Task: estimate the r²SCAN result for In2AlP2Sb [P-3m1].
Answer: average DOS within approximately ±0.2 eV of the Fermi level 0.344 states/eV per atom

Task: estimate the r²SCAN result for Y₂ScGaN [P4/mmm, tetragonal].
Answer: unit cell dimension a 4.734 Å, length of lattice vector c 4.408 Å, mass density 5.152 g/cc and average nearest-neighbor distance 2.475 Å

Task: estimate the r²SCAN result for vanadium aluminium carbide MAX phase ((101̄0) in-plane biaxial strain of -1%).
Answer: mean atomic volume 11.6 Å3/atom

Task: estimate the PET-MAD-S 1.6 (machine-learned potential) result for ordered In₀.₈Ga₀.₂As₀.₈Sb₀.₂ [R3m, rhombohedral].
Answer: elastic stiffness constant C44 21.80 GPa, ν_VRH 0.299, hardness (Vickers, empirical estimate) 3.782 GPa, polycrystalline longitudinal elastic wave velocity vl 3.970 km/s, transverse sound velocity vt of the polycrystalline aggregate 2.127 km/s and elastic-constant Debye temperature TD 231.5 K

Q: What does r²SCAN give for CuAuAg₄ [C2/m, monoclinic] (remark: without LO-TO splitting)?
A: The highest phonon wavenumber at q = 0 (without LO–TO splitting) is 183 cm-1.

Task: estimate the GGA-PBEsol result for RbInO₂ [R3̄m, rhombohedral].
Answer: isotropic shear modulus μ (Hill approximation) 48.22 GPa, aggregate Young's modulus Y (VRH) 123.7 GPa, elastic stiffness constant C11 175.4 GPa, elastic stiffness constant C12 71.54 GPa and elastic stiffness constant C13 47.40 GPa

Q: What does HSE06+BSE give for YBO3 [Pnma]?
A: The index of refraction n at a wavelength of 589 nm accounting for electron-hole attraction is 2.028.

Task: estimate the vdW-DF result for CaGaIn₅ [P4/mmm, tetragonal] (remark: doubtful: it includes the strain energy of another functional's geometry).
Answer: E_form -0.11 eV/atom

Task: estimate the HSE result for ordered Ga₀.₂Sc₀.₈N [Imm2, orthorhombic].
Answer: computed lowest direct bandgap 3.830 eV

Q: What does HSE give for ordered AuAlSe₀.₅S₁.₅ [P1, triclinic] (remark: doubtful: it includes the strain energy of another functional's geometry)?
A: The mixing enthalpy with respect to C2/c AuAlS₂ and C2/c AuAlSe₂ is 8.652 meV per atom.

Task: estimate the GGA-PBEsol result for CsBeAs [P6₃/mmc, hexagonal].
Answer: E_form -0.33 eV/atom

Task: estimate the r2SCAN+D3(BJ)-ATM result for B₂AsN [P4̄m2, tetragonal].
Answer: mean atomic volume 9.5 Å3/atom

Q: What does MS0 give for ZrZnIn [P6₃/mmc, hexagonal]?
A: The mean atomic volume is 19.3 Å3/atom.

Q: What does HSE give for TaZr₃Mo₃Al [R3, rhombohedral] (remark: doubtful: it includes the strain energy of another functional's geometry)?
A: The E_form is 0.01 eV/atom.

Q: What does r²SCAN give for Sr2CN2I2 [C2/m] (on the lattice of Ba2CN2I2)?
A: The computed energy band gap is 3.83 eV.

Task: estimate the PET-OMat-S (machine-learned potential) result for In₄NP₂Sb [P3m1, trigonal].
Answer: isotropic shear modulus μ (Hill approximation) 21.26 GPa, aggregate Young's modulus Y (VRH) 56.36 GPa, elastic stiffness constant C11 77.08 GPa, elastic stiffness constant C12 38.91 GPa, elastic stiffness constant C13 36.98 GPa and elastic stiffness constant C33 108.9 GPa

Task: estimate the HSE result for ZnPd₃ [I4/mmm, tetragonal].
Answer: mean atomic volume 14.7 Å3/atom

Q: What does GGA-PBEsol give for ordered Ge₀.₅SiSn₀.₅C [P3m1, trigonal] (applied [11̄00]–[112̄0] shear of +5.4%)?
A: The electron mean free path at 300 K is 9.262 nm.

Task: estimate the r²SCAN result for ordered ZnS₀.₈Se₀.₂ [Imm2, orthorhombic].
Answer: me* 0.18 m₀

Q: What does DFT-LDA give for CaInSn4 [C2/m] (remark: doubtful: it relaxed to a cell whose proportions differ from the given one's by over 8%)?
A: The average DOS within approximately ±0.4 eV of the Fermi level is 0.439 states/eV per atom.

Task: estimate the GGA-PBEsol result for LaTiPt₂Zn [I4̄m2, tetragonal] ((100) in-plane biaxial strain of +0.75%).
Answer: lowest zone-center optical phonon frequency (negative if imaginary) 77.84 cm-1

Q: What does GGA-PBEsol give for TaNO [I4₁md, tetragonal] ((001) in-plane biaxial strain of -0.75%)?
A: The total energy per atom referenced to zero strain is 1.666 meV per atom and the avg. in-plane stress (+ = tension) is -2.705 GPa.

Q: What does GGA-PBEsol give for MgLu₃O [Pm3̄m, cubic]?
A: The mean atomic volume is 20.1 Å3/atom.

Q: What does GGA-PBEsol give for MoN [P63/mmc] (-1.2% biaxial strain in the (11-20) plane)?
A: The average DOS within approximately ±0.2 eV of the Fermi level is 0.374 states/eV per atom, the total energy per atom referenced to zero strain is 7.293 meV per atom and the avg. in-plane stress (+ = tension) is -9.922 GPa.